Computed values

Task: estimate the r2SCAN+rVV10 result for YbRb2I4 [I4/mmm].
Answer: volume 47 Å³ per atom

Task: estimate the r2SCAN+rVV10 result for KTl2ReCl8 [P2/m].
Answer: volume 29 Å³ per atom

Q: What does r²SCAN give for Cu2SrSb2 [I4/mmm]?
A: The volume is 23 Å³ per atom.

Task: estimate the r2SCAN+rVV10 result for Au3SbS3 [P21/c].
Answer: volume 22 Å³ per atom

Task: estimate the r²SCAN result for LiAgN2O6 [C2/c].
Answer: volume 12 Å³ per atom

Q: What does r²SCAN give for Mo5W3 [Pmm2]?
A: The volume is 16 Å³ per atom.

Q: What does r²SCAN give for CrInMnSe3 [Cmcm]?
A: The volume is 22 Å³ per atom.

Task: estimate the r²SCAN result for NiV2Ge [P4/mmm].
Answer: volume 13 Å³ per atom

Q: What does r²SCAN give for KSO2Cl [P21]?
A: The volume is 23 Å³ per atom.

Task: estimate the r²SCAN result for Sn2Ir2Ba [I4/mmm].
Answer: volume 24 Å³ per atom

Q: What does r2SCAN+rVV10 give for CuSBr [P-3m1]?
A: The volume is 20 Å³ per atom.

Task: estimate the r2SCAN+rVV10 result for Ag2Cs3I7 [I4/mmm].
Answer: volume 42 Å³ per atom